Simulation summary

HSE06 gives an interstitial O defect in the near-interface region of an amorphous Al2O3/bixbyite In2O3(001) stack (0.0 Å into the amorphous Al2O3 from interface 2, bonded to 1 Al + 1 In + 1 O at charge +2, bonded to 4 In at charge -2) (remark: one site in one model; a metastable level; the defect moves or rebonds away from this site; its depth differs with its charge; this method missed its lab check) a (-1/-2) charge-transition level measured from the valence-band top of bixbyite In2O3 of 2.16 eV, a transition level below conduction band of bixbyite In2O3 (-1/-2) of 0.44 eV, an Et − Ev (-1/-2), a-Al2O3 of 1.70 eV and a CTL (-1/-2) depth below the a-Al2O3 CBM of 3.74 eV.